Calculated properties

free-standing (100) slab of tetragonal (P42/nmc) ZrO2 with 8 cation layers, indexed on a 3.6 × 3.6 × 5.2 Å cell, with 4 H2O taken up on each face per 37 Å² cell; PBEsol on r2SCAN+rVV10 geometries (remark: not checked against measurements); energy relative to the bulk monoclinic (P21/c) phase and free H2O at 0 K: -82.2 meV per cation; energy of the crystal that it was cut from relative to the bulk monoclinic (P21/c) phase: 78.7 meV per cation